DFT results

* CHCHC on Co/Si-terminated CoSi(100) with 16.2 preadsorbed Si atoms per nm², supercell area of 1.17 nm²: rev-vdW-DF2 (remark: the surface itself rearranges; the layer rearranges into a lower form than its reference; the layer is metastable) Bader net charge Q_ads -2.54 e, Δφ on adsorption -0.02 eV, highest harmonic vibrational frequency of the adsorbate 3016 cm-1
* otherwise uncovered (001) face of silicon in its 2×1 reconstruction, band of the bend of GeH bonded to Ge and two Si (4 modes per cell) at the reacting site before the step H* + H* → H2(g) (at the two atoms of one dimer (Ge-H and Ge-H)), 2.4 nm² surface cell: DFT-PBEsol intensity-weighted ⟨ν̃_harm⟩ 543 cm-1
* H/Si(001)-(2×1) with one subsurface Ge atom under the active site, reaction H* + H* → H2(g) (recombinative desorption) at neighbouring atoms of two dimers in one row (Si-H and Si-H), 2.36 nm² supercell: transition-state theory on HSE06-D3(BJ)//r²SCAN+rVV10 (remark: r2SCAN+rVV10 missed its lab check on barriers) log10 of the rate constant in s⁻¹ at 400 °C -2.8, log10 of the rate constant in s⁻¹ at 600 °C 1.1, log10 of the rate constant in s⁻¹ at 800 °C 3.6, log10 of the rate constant in s⁻¹ at 1000 °C 5.3
* amorphous indium gallium oxide (1:2 In:Ga) with one O replaced by N, O site with d(O–Ga) = 1.84 Å and d(O–In) = 2.11, 2.19 Å in the defect-free cell, ε_F at CBM, μ = ½E(N2) and ½E(O2): DFT-HSE06 (remark: a learned potential made the glass; not checked against measurements, and a related check on crystals missed; a single hole may be bound too weakly; one site in one model) E^f (q = 0) 4.57 eV
* [Zr(OH)2(H2O)6]²⁺(aq) + HF(aq) ⇌ [ZrF(OH)(H2O)6]²⁺(aq) + H2O: ωB97M-V/SMD//B3LYP-D4 with 12 explicit outer waters plus a DLPNO-CCSD(T) correction found without them (remark: not checked against measurements, and ωB97M-V/SMD's mean absolute error on binding constants is 1.8 log units) decadic logarithm of K_eq at 25 °C 6.7
* hexagonal lanthana (space group P-3m1, #164), Al substituting for La (AlLa), charge -1, spin 1/2, about Cs symmetry, nucleus: Al with 4 O at 1.79 to 1.81 Å, part of the defect, 3.92 Å from the atom with the most spin: DD-PBE0 on HSE06 geometries (remark: the cell is far too small for this state) quadrupole coupling constant C_Q(²⁷Al) 8.75 MHz, integrated spin magnetization in the atom's Voronoi volume 0.004 electrons
* ionization equilibrium C4H6O4 ⇌ H⁺ + C4H5O4⁻ (aqueous), ligand, in any protonation state: succinate: r²SCAN-D4/SMD//B3LYP-D4 with 12 explicit outer waters (remark: the method's mean absolute error on like measurements is 2.0 log units) dissociation constant (pKa, 25 °C) 3.8
* gaseous ZrCl3(OEt), name: trichloro(ethoxo)zirconium: ωB97M-V//ωB97X-D3(BJ) (remark: not checked against measurements) vertical ionization energy 11.17 eV, adiabatic IP 10.28 eV, VEA 0.26 eV, electron affinity (adiabatic) 1.03 eV, vertical electron detachment energy of the anion 1.93 eV
* gas-phase ion-pair dissociation e⁻ + NOI → NO⁺ + I⁻ + e⁻: ωB97M-V//ωB97X-D3(BJ) (remark: not checked against measurements) reaction threshold energy from thermochemistry at 0 K 6.84 eV
* decomposition of surface-bound CCO to surface-bound C2 and oxygen adatom on Mo(110): optB88-vdW//rev-vdW-DF2 (remark: not checked against measurements) reaction energy for separately adsorbed reactants and products -2.22 eV
* gas-phase reaction As(CF3)3 → As(CF3)2 + CF3: a collision-limit estimate on CCSD(T)//PBE0-D3(BJ) (remark: not checked against measurements) log10 of an upper bound on the high-pressure rate constant in s⁻¹ at 200 °C -8.0, log10 of an upper bound on the high-pressure rate constant in s⁻¹ at 300 °C -3.1, log10 of an upper bound on the high-pressure rate constant in s⁻¹ at 400 °C 0.3
* gaseous Ge(GeH3)Cl3: PBE0-D3(BJ) dipole moment of the molecule, μ 3.13 D, E(HOMO) -8.60 eV, calculated HOMO–LUMO gap 6.77 eV, ZPE correction to the electronic energy 73.0 kJ mol⁻¹, standard entropy S° at 298 K 399 J/(mol K), calculated harmonic wavenumber of the strongest IR absorption band 766 cm-1
* baddeleyite-type hafnia, N-N pair (N_i–N_i), C1-symmetric defect at the 3-fold O site, q = -2: HSE06 at r²SCAN's lattice d(N–N) at the defect 1.228 Å
* isolated neutral Ca–Rh diatomic system, lowest unrestricted SCF solution located: scalar-relativistic r²SCAN expectation value of S² at a separation of 1.2 Å 0.75, expectation value of S² at a separation of 1.3 Å 0.75, expectation value of S² at a separation of 1.4 Å 0.75, expectation value of S² at a separation of 1.5 Å 0.75, expectation value of S² at a separation of 1.6 Å 0.75, expectation value of S² at a separation of 1.8 Å 0.75
* gaseous Co(OH)⁺, quartet, cation of: hydroxocobalt: ωB97X-D3(BJ) ZPE 0.325 eV
* amorphous Al2O3 with 7.2 OH per 100 Å² of surface, reaction tBuCOOH → O2CtBu* + H* (by O-H scission; tBuCOOH = pivalic acid), surface cell area 1.11 nm²: optB88-vdW//r²SCAN+rVV10 (remark: r2SCAN+rVV10 missed its lab check on barriers; includes a surface proton's move; one patch of a glass that a learned potential made; the slab has a lower form) E_a from the adsorbed state 0.34 eV
* H-loss channel forming HOPHO2⁻ in DEA to gaseous H3PO3, parent molecule: phosphonic acid: B2GP-PLYP-D3(BJ)//ωB97X-D3(BJ) (remark: not checked against measurements) reaction threshold energy from thermochemistry at 0 K 0.60 eV
* Ru(0001)-p(2×2)-O (θ = 1/4, hcp sites), C atom (bonded to H and 2 C) of intact adsorbed hexafluoroacetylacetone (enol), adsorbate coverage of 0.99 per nm²: RPBE ΔSCF on r²SCAN+rVV10 geometries (remark: its lab check passed, but had no case like this) carbon 1s electron binding energy below the Fermi level after calibration against a single experimental peak 284.12 eV
* amorphous mixed oxide of indium, gallium and zinc in the atomic proportions 2:1:1, In atom (bonded to 6 O at 2.08 to 2.64 Å), pristine, quenched model 4: DFT-r2SCAN (remark: such values missed their lab check, which had only other elements; a learned potential made the glass) ¹¹⁵In nuclear quadrupole coupling constant (C_Q) -242 MHz, EFG asymmetry parameter η 0.23
* gaseous GeH: ωB97M-V//PBE0-D3(BJ) multiplicity of the most stable spin state 2
* CsCl-type RhAl(110) surface with a 0.75 ML homoepitaxial adlayer of randomly occupied lattice sites, mean value from 2 model surfaces, 100 Å² per periodic surface cell: PBEsol + Boltzmann transport (remark: the same calculation in r2SCAN missed its lab check on pure metals; a wider cell would probably scatter more) diffuse scattering fraction 1 - p (0 for specular scattering) 0.599, (ρ_film − ρ_0)·t/2 for a thick film with two identical surfaces, averaged over current directions 16.60 μΩ cm nm, surface-scattering contribution to the resistivity–thickness product per surface, thick-film limit, current along [001] 21.35 μΩ cm nm, surface-scattering contribution to the resistivity–thickness product per surface, thick-film limit, current along [1-10] 11.85 μΩ cm nm
* near-interface O vacancy with incorporated NH in model 2 of the a-SiO2/a-InGaZnO4 stack, within non-crystalline SiO2, 1.7 Å from interface no. 1: DFT-HSE06 (remark: one site in one model; not checked against measurements) dissociation energy into the defect plus a free NH radical (positive if bound), charge 0 conserved 6.85 eV, energy gained on binding a free NH radical with the Fermi level at the bottom of the amorphous InGaZnO4 conduction band 6.85 eV
* HF-assisted hydrolysis of the Si–F bond in Si(OSiH3)2(OH)–F (a cluster model of fluorinated SiO2) in aqueous solution, with 3 extra explicit water molecules and 1 M etchant, via an associative route: PBE0-D3(BJ)/SMD//B3LYP-D4 (remark: this method missed its lab check) ΔG(separated reactants → reactant complex) at 25 °C 23.4 kJ mol⁻¹, Gibbs free energy of the first transition state (Si-O bond formation) relative to the separated reactants at 25 °C 56.7 kJ mol⁻¹, ΔG of the first intermediate (adduct) vs. separated reactants at 25 °C 42.4 kJ mol⁻¹, ΔG(separated reactants → adduct Int2) at 25 °C 59.6 kJ mol⁻¹, ΔG(TS3, Si–F cleavage + H transfer) vs. separated reactants at 25 °C 77.8 kJ mol⁻¹, free energy of the product complex with respect to the isolated reactants at 25 °C 28.8 kJ mol⁻¹
* reaction TiCl* + H* → Ti* + HCl* on Al-terminated γ-TiAl(110): rev-vdW-DF2 length of the breaking Ti-Cl bond in the transition state 4.10 Å, length of the forming Cl-H bond in the transition state 1.32 Å, abs(ν_imag) at the TS, rigid slab 22 cm-1, transition-state net Bader charge of the adsorbate 0.43 e, ZPVE correction to the forward barrier height -0.02 eV
* scandium trialuminide (Al3Sc) (space group Pm-3m, #221), substitutional Fe on the Sc site at a superlattice intrinsic stacking fault on the (111) plane, R = 1/3[-1-12]: DFT-r2SCAN (remark: not checked against measurements; the reference site may not be converged) E_seg at the site nearest the fault plane, negative for binding -0.207 eV, E_seg at the most stable site near the fault, negative for binding -0.263 eV, change in fault energy per 1% of sites, estimated for a dilute random solid solution -3.4 mJ/m²
* AlI* + H* → Al* + HI* on Al/Ir-terminated IrAl(110): harmonic transition-state theory on RPBE//rev-vdW-DF2 (remark: probably too high; only an estimate, as no saddle converged) log10 of the forward rate coefficient in s⁻¹ per surface site at 200 °C, for unit coverages of the reactants -11.8, log10 of the forward rate coefficient in s⁻¹ per surface site at 300 °C, for unit coverages of the reactants -7.4, log10 of the forward rate coefficient in s⁻¹ per surface site at 400 °C, for unit coverages of the reactants -4.2, log10 of the backward rate constant in site⁻¹ s⁻¹ at 300 °C and unit coverages 13.1
* gaseous TiF2Cl, name: chlorodifluorotitanium: B2GP-PLYP-D3(BJ)//ωB97X-D3(BJ) (remark: not checked against measurements; a ground state's spin is unsure) electron affinity (adiabatic) 1.38 eV, vertical electron detachment energy of the anion 1.85 eV
* amorphous SiO2 with a methylated surface, used as a model of SiOCH, having 2.8 Si-CH3 and 1.4 OH per square nanometer, reaction O-H* + Ru(acac)3 → O-Ru(acac)2* + Hacac (Ru(acac)3 = tris(acetylacetonato)ruthenium) at a full inhibitor layer of (dimethylamino)trimethylsilane (bound by SiMe3(NMe2) + H* → SiC3H9* + C2H7N; 0.7 per nm²), surface cell area 1.45 nm²: rev-vdW-DF2//r²SCAN+rVV10 (remark: not checked against measurements; one patch of a glass that a learned potential made; the separated products may be too high; the slab may have a lower form) net reaction energy with reactants and products at infinite separation 1.37 eV
* Si substituting for Ni at the Σ9 (221)[1-10] symmetric tilt grain boundary in CsCl-type NiAl, one solute atom per 0.74 nm²: DFT-r2SCAN (remark: not checked against measurements; the cut leaves faces that lie above the crystal's plain ones) Rice-Wang change in work of separation per solute atom, solute left in its as-cleaved position (negative if embrittling) -1.13 eV, ΔW_sep (solute at its as-cleaved surface site) -0.25 J/m², surface segregation energy from a substitutional site in bulk NiAl, solute left at its as-cleaved site (negative if bound) -2.90 eV
* hafnium nitride (HfN) (space group Fm-3m, #225), vacancy-mediated migration of Zn, replacing hafnium, with a hafnium-site vacancy as its partner: DFT-r2SCAN (remark: not checked against measurements; activation energies built on it missed their lab check) 3D migration barrier 3.86 eV, energy of the highest solute–vacancy exchange transition state above the lowest-energy solute–vacancy pair 0.60 eV
* anatase TiO2 with 4 Sc for Ti and 2 O vacancies in 8 formula units, lowest arrangement found, stress-free, space group C2/m: DD-PBE0 on r²SCAN+rVV10 geometries (remark: not checked against measurements; the anatase cell is partly reconstructed) calculated band gap E_g 5.89 eV
* amorphous InGaZnO4, O atom (bonded to 2 Ga and 1 Zn; 3.50 Å from the defect) at an O vacancy holding one H (charge -1; as H on metal; the missing O was bonded to 1 In and 3 Zn; nearest metals Zn at 1.7 Å, Zn at 1.9 Å, Zn at 2.6 Å, In at 3.1 Å and Ga at 3.3 Å): HSE06 on r²SCAN geometries (remark: such values missed their lab check; a learned potential made the glass; metals trap two of the electrons, and in HSE06 such forms are almost never as stable as charge +1) ¹⁷O quadrupolar coupling constant C_Q 5.31 MHz